## surface reaction CH2C(C)CH_ads → CH2C(C)C_ads + H_ads on single-crystal Ru(10-15)
optB88-vdW//rev-vdW-DF2 results
remark: not checked against measurements
reaction energy (each species adsorbed separately): -0.01 eV